Calculated properties

ABC-type thermal ALD of Ir on Ir(111) (A = IrH(PF<sub>3</sub>)<sub>4</sub>, B = O<sub>3</sub>, C = H<sub>2</sub>), doses: 10 Pa for 2 s then 100 Pa for 10 s then 100 Pa for 10 s, with 5 s purges by a mean-field microkinetic model on optB88-vdW//rev-vdW-DF2 (worse than guessing on published processes) (remark: this model missed its lab check; saturation is unsure, as dense layers rebuild the surface; self-limited growth) => net Ir growth per cycle (100 °C) 1.5 atoms/nm²